First-principles data

the titanium aluminium carbide 312 MAX phase(20-21) surface was studied in r²SCAN, where its surface energy equals 2.26 J/m2.
Within r²SCAN, the Nd5Ir2Pb(105) surface (I4/mcm, #140) is found to have a surface energy of 0.93 J/m2.
Within r²SCAN, the Ta6CN2(11-21) surface (P-31m, #162) is found to have a surface energy of 2.72 J/m2.
Within r2SCAN+rVV10, the AgCd2GaS4(110) surface (I-42m, #121) is found to have a surface energy of 0.60 J/m2.